{"compound": "maslovite (BiPtTe)", "system": "element: Pt", "method": "r²SCAN, initial state alone", "mean initial-state EB(Pt 4f7/2) [eV]": 71.35, "largest initial-state Pt 4f7/2 core-level shift between any two sites [eV]": 0.00}